DFT results

Within GGA-PBEsol, Ge diffusion along the coincidence interface of Ir(111) with O-terminated α-quartz SiO2(0001) (matched at 13:4 surface cells, rotated by 13.9°, SiO2 strained by -0.4% and -0.4%) (remark: the same calculation in r2SCAN missed its lab check; an idealized interface; metastable, as the host can rebuild around the defect) is found to have a total activation energy for diffusion along [1̄01] of 1.43 eV, a total activation energy for diffusion along [12̄1] of 1.43 eV, an activation energy in the easiest direction minus the bulk value of -2.45 eV and a segregation-corrected activation energy difference, Q_gb + E_seg − Q_bulk (easiest direction) of -4.20 eV.
Within r2SCAN meta-GGA, interphase-boundary diffusion of Sc along coincidence-matched Ru(0001)/Ti-terminated TiN(111) (periodic interface cell with 16:13 surface cells, 13.9° between the lattices, TiN strain 0.3% × 0.3%) (remark: this method missed its lab check; an idealized interface) is found to have a total activation energy for diffusion along [21̄1̄0] of 3.99 eV, a total activation energy for diffusion along [011̄0] of 3.99 eV, an activation energy in the easiest direction minus the bulk value of -0.82 eV and a segregation-corrected activation energy difference, Q_gb + E_seg − Q_bulk (easiest direction) of -1.16 eV.
C diffusion along the Σ7 (321)[-111] symmetric tilt grain boundary in fcc Au was studied in RPBE (remark: the same calculation in r2SCAN missed its lab check), where its total activation energy for diffusion along [1̄11] equals 0.62 eV, its total activation energy for diffusion along [14̄5] equals 0.62 eV, its activation energy in the easiest direction minus the bulk value equals 0.12 eV and its segregation-corrected activation energy difference, Q_gb + E_seg − Q_bulk (easiest direction) equals -0.51 eV.
Ti diffusion along the coincidence interface of Mo(110) with Ti-terminated TiN(111) (periodic interface cell with 14:13 surface cells, 0.8° between the lattices, TiN strain 0.2% × -2.7%) was studied in GGA-PBEsol (remark: the same calculation in r2SCAN missed its lab check; an idealized interface), where its total activation energy for diffusion along [1̄11] equals 4.26 eV, its total activation energy for diffusion along [11̄2] equals 4.26 eV, its activation energy in the easiest direction minus the bulk value equals -0.13 eV and its segregation-corrected activation energy difference, Q_gb + E_seg − Q_bulk (easiest direction) equals 0.01 eV.
C diffusion in the Mo bulk was studied in RPBE+D4 (remark: the same calculation in r2SCAN missed its lab check), where its activation energy of diffusion, E_a, with any defect formation energy included equals 1.30 eV.
boundary diffusion of Hf in fcc Ir along the Σ11 (113)[11̄0] symmetric tilt boundary was studied in r2SCAN meta-GGA (remark: this method missed its lab check), where its total activation energy for diffusion along [11̄0] equals 2.90 eV, its total activation energy for diffusion along [332̄] equals 3.82 eV, its activation energy in the easiest direction minus the bulk value equals -1.28 eV and its segregation-corrected activation energy difference, Q_gb + E_seg − Q_bulk (easiest direction) equals -1.58 eV.
Within r2SCAN meta-GGA, silicon diffusion along the Σ=13 (510)[001] symmetric tilt boundary of body-centred cubic W (remark: this method missed its lab check; may depend on the cell's width) is found to have a total activation energy for diffusion along [15̄0] of 5.48 eV, an activation energy in the easiest direction minus the bulk value of -1.59 eV and a segregation-corrected activation energy difference, Q_gb + E_seg − Q_bulk (easiest direction) of -3.67 eV.
tin diffusion along the (101̄2)[12̄10] symmetric tilt grain boundary in hexagonal close-packed ruthenium was studied in GGA-PBEsol (remark: the same calculation in r2SCAN missed its lab check), where its total activation energy for diffusion along [12̄10] equals 3.89 eV, its total activation energy for diffusion along [101̄1̄] equals 4.45 eV, its activation energy in the easiest direction minus the bulk value equals -1.17 eV and its segregation-corrected activation energy difference, Q_gb + E_seg − Q_bulk (easiest direction) equals -1.72 eV.
P diffusion in fcc Cu along the Σ3 (111) symmetric tilt grain boundary with tilt axis [11̄0] was studied in GGA-PBEsol (remark: the same calculation in r2SCAN missed its lab check), where its total activation energy for diffusion along [11̄0] equals 1.61 eV, its total activation energy for diffusion along [112̄] equals 1.61 eV, its activation energy in the easiest direction minus the bulk value equals -0.03 eV and its segregation-corrected activation energy difference, Q_gb + E_seg − Q_bulk (easiest direction) equals -0.06 eV.
Within r2SCAN meta-GGA, boundary diffusion of N along the commensurate (coincidence) Rh(111)/3C-SiC(111) interface, Si termination (periodic interface cell with 4:3 surface cells, 30° between the lattices, SiC strain 0.7% × 0.7%) (remark: this method missed its lab check; an idealized interface) is found to have a total activation energy for diffusion along [1̄01] of 1.72 eV, a total activation energy for diffusion along [12̄1] of 1.72 eV, an activation energy in the easiest direction minus the bulk value of 0.49 eV and a segregation-corrected activation energy difference, Q_gb + E_seg − Q_bulk (easiest direction) of -0.57 eV.
Within r2SCAN meta-GGA, hydrogen diffusion along the (101̄1)[12̄10] symmetric tilt grain boundary in hexagonal close-packed titanium (remark: this method missed its lab check) is found to have a total activation energy for diffusion along [12̄10] of 0.43 eV, a total activation energy for diffusion along [101̄2̄] of 0.58 eV, an activation energy in the easiest direction minus the bulk value of -0.12 eV and a segregation-corrected activation energy difference, Q_gb + E_seg − Q_bulk (easiest direction) of -0.20 eV.
Within r2SCAN meta-GGA, O diffusion in the Al bulk (remark: this method missed its lab check) is found to have an activation energy of diffusion, E_a, with any defect formation energy included of 1.24 eV.
Zr interface diffusion at the Cu(111) ∥ Ru(0001) CSL interface (13:12 coincidence cell, rotation angle 16.1°, Ru strained by -2.7% and -2.7%) was studied in r2SCAN meta-GGA (remark: this method missed its lab check; an idealized interface), where its total activation energy for diffusion along [1̄01] equals 1.63 eV, its total activation energy for diffusion along [12̄1] equals 1.63 eV, its activation energy in the easiest direction minus the bulk value equals 0.07 eV and its segregation-corrected activation energy difference, Q_gb + E_seg − Q_bulk (easiest direction) equals -1.07 eV.
Within r2SCAN meta-GGA, diffusion of W along the Cu(111)–β-Si₃N₄(0001) coincidence boundary (periodic interface cell with 9:1 surface cells, 0° between the lattices, Si₃N₄ strain -0.3% × -0.3%) (remark: this method missed its lab check; an idealized interface) is found to have a total activation energy for diffusion along [1̄01] of 2.03 eV and a total activation energy for diffusion along [12̄1] of 2.03 eV.
lanthanum diffusion in bulk face-centered cubic rhodium was studied in r2SCAN meta-GGA (remark: this method missed its lab check), where its activation energy of diffusion, E_a, with any defect formation energy included equals 2.70 eV.
Within r2SCAN meta-GGA, boundary diffusion of F along the commensurate (coincidence) Cu(111)/3C-SiC(111) interface, Si termination (periodic interface cell with 13:9 surface cells, 13.9° between the lattices, SiC strain -1.4% × -1.4%) (remark: this method missed its lab check; an idealized interface) is found to have a total activation energy for diffusion along [1̄01] of 2.65 eV, a total activation energy for diffusion along [12̄1] of 2.65 eV, an activation energy in the easiest direction minus the bulk value of 1.55 eV and a segregation-corrected activation energy difference, Q_gb + E_seg − Q_bulk (easiest direction) of -0.85 eV.
W diffusion along the coincidence interface of Mo(110) with Si-terminated 3C-SiC(111) (periodic interface cell with 6:5 surface cells, 19.5° between the lattices, SiC strain 2.3% × 0.2%) was studied in r2SCAN meta-GGA (remark: this method missed its lab check; an idealized interface; may depend on the cell's width), where its total activation energy for diffusion along [1̄11] equals 3.38 eV, its total activation energy for diffusion along [11̄2] equals 3.60 eV, its activation energy in the easiest direction minus the bulk value equals -1.33 eV and its segregation-corrected activation energy difference, Q_gb + E_seg − Q_bulk (easiest direction) equals -1.32 eV.
S diffusion along the coincidence interface of Cu(111) with Al-terminated wurtzite AlN(0001) (periodic interface cell with 13:9 surface cells, 13.9° between the lattices, AlN strain -2.2% × -2.2%) was studied in GGA-PBEsol (remark: the same calculation in r2SCAN missed its lab check; an idealized interface), where its total activation energy for diffusion along [1̄01] equals 2.04 eV, its total activation energy for diffusion along [12̄1] equals 2.04 eV, its activation energy in the easiest direction minus the bulk value equals 0.43 eV and its segregation-corrected activation energy difference, Q_gb + E_seg − Q_bulk (easiest direction) equals -0.69 eV.
In diffusion along the Cu(111)/N-terminated TiN(111) coincidence interface (periodic interface cell with 4:3 surface cells, 30° between the lattices, TiN strain -2.4% × -2.4%) was studied in GGA-PBEsol (remark: the same calculation in r2SCAN missed its lab check; an idealized interface), where its total activation energy for diffusion along [1̄01] equals 1.07 eV, its total activation energy for diffusion along [12̄1] equals 1.07 eV, its activation energy in the easiest direction minus the bulk value equals -0.73 eV and its segregation-corrected activation energy difference, Q_gb + E_seg − Q_bulk (easiest direction) equals -0.76 eV.
Within RPBE, boundary diffusion of P along the commensurate (coincidence) Ir(111)/3C-SiC(111) interface, Si termination (periodic interface cell with 4:3 surface cells, 30° between the lattices, SiC strain 1.9% × 1.9%) (remark: the same calculation in r2SCAN missed its lab check; an idealized interface) is found to have a total activation energy for diffusion along [1̄01] of 2.75 eV, a total activation energy for diffusion along [12̄1] of 2.75 eV, an activation energy in the easiest direction minus the bulk value of 0.69 eV and a segregation-corrected activation energy difference, Q_gb + E_seg − Q_bulk (easiest direction) of -0.59 eV.
Within RPBE, H diffusion along the coherent interface of Rh(111) with Ru(0001) (1:1 coincidence cell, rotation angle 0°, Ru strained by -0.6% and -0.6%) (remark: the same calculation in r2SCAN missed its lab check; an idealized interface) is found to have a total activation energy for diffusion along [1̄01] of 0.34 eV, a total activation energy for diffusion along [12̄1] of 0.34 eV, an activation energy in the easiest direction minus the bulk value of -0.03 eV and a segregation-corrected activation energy difference, Q_gb + E_seg − Q_bulk (easiest direction) of -0.08 eV.
ruthenium diffusion along the CSL heterointerface of Cu(111) and N-terminated TaN(0001) in the WC structure (periodic interface cell with 4:3 surface cells, 30° between the lattices, TaN strain -0.6% × -0.6%) was studied in RPBE (remark: the same calculation in r2SCAN missed its lab check; an idealized interface), where its total activation energy for diffusion along [1̄01] equals 1.26 eV, its total activation energy for diffusion along [12̄1] equals 1.26 eV, its activation energy in the easiest direction minus the bulk value equals -0.94 eV and its segregation-corrected activation energy difference, Q_gb + E_seg − Q_bulk (easiest direction) equals -1.20 eV.
H diffusion along the coincidence interface of Rh(111) with TiN(001) (periodic interface cell with 16:11 surface cells, 4.3° between the lattices, TiN strain 2.4% × -0.8%) was studied in RPBE (remark: the same calculation in r2SCAN missed its lab check; an idealized interface), where its total activation energy for diffusion along [1̄01] equals 0.25 eV, its total activation energy for diffusion along [12̄1] equals 0.25 eV, its activation energy in the easiest direction minus the bulk value equals -0.12 eV and its segregation-corrected activation energy difference, Q_gb + E_seg − Q_bulk (easiest direction) equals -0.36 eV.